In2SiTe6 [C2/c]
functional: r2SCAN+rVV10
remark: without LO-TO splitting
highest zone-center phonon frequency: 368 cm⁻¹

Na3IrH6 [Pnma]
functional: DFT (r2SCAN)
remark: without LO-TO splitting
highest zone-center phonon frequency: 2142 cm⁻¹

BaCaCoN2 [C2/m]
functional: DFT (r2SCAN)
remark: without LO-TO splitting
highest zone-center phonon frequency: 645 cm⁻¹

K2ZrGe2O7 [C2/c]
functional: DFT (r2SCAN)
remark: without LO-TO splitting
highest zone-center phonon frequency: 884 cm⁻¹

LaNiBi [No. 216]
functional: DFT (r2SCAN)
remark: without LO-TO splitting
highest zone-center phonon frequency: 139 cm⁻¹

CuFeCr4S8 [No. 216]
functional: r2SCAN+U
remark: without LO-TO splitting
highest zone-center phonon frequency: 381 cm⁻¹

Tb(OH)2Cl [No. 11]
functional: DFT (r2SCAN)
remark: without LO-TO splitting
highest zone-center phonon frequency: 3726 cm⁻¹

Rb2BiWO4(PO4) [No. 73]
functional: DFT (r2SCAN)
remark: without LO-TO splitting
highest zone-center phonon frequency: 1117 cm⁻¹

AgAlSeS [No. 24]
functional: DFT (r2SCAN)
remark: without LO-TO splitting
highest zone-center phonon frequency: 429 cm⁻¹

CsCl-type ErZn
functional: DFT (r2SCAN)
remark: without LO-TO splitting
highest zone-center phonon frequency: 138 cm⁻¹

Sn3W(PO4)6 [No. 146]
functional: DFT (r2SCAN)
remark: without LO-TO splitting
highest zone-center phonon frequency: 1280 cm⁻¹

Bi2Ti4O11 [C2/m]
functional: DFT (r2SCAN)
remark: has imaginary modes; without LO-TO splitting
highest zone-center phonon frequency: 897 cm⁻¹

Ba4CaCu2O6(CO3) [No. 38]
functional: DFT (r2SCAN)
remark: Its Cu is formally divalent, but has no moment here. Opposed spins weren't tried, and may lie lower and have a far wider gap, so this state and its values may be false; without LO-TO splitting
highest zone-center phonon frequency: 1434 cm⁻¹

Pd2HfF8 [No. 12]
functional: DFT (r2SCAN)
remark: without LO-TO splitting
highest zone-center phonon frequency: 625 cm⁻¹

Tb2Se3 [Pnma]
functional: DFT (r2SCAN)
remark: without LO-TO splitting
highest zone-center phonon frequency: 207 cm⁻¹

In5Cl9 [No. 167]
functional: r2SCAN+rVV10
remark: has imaginary modes; without LO-TO splitting
highest zone-center phonon frequency: 309 cm⁻¹